Simulation summary

TaTiCo10 [Pmmm] / LDA / density of states within about 0.4 eV of the Fermi level: 1.217 states/eV per atom / spin polarisation near the Fermi level: -31.88 % / largest spin moment on one atom: 1.302 μB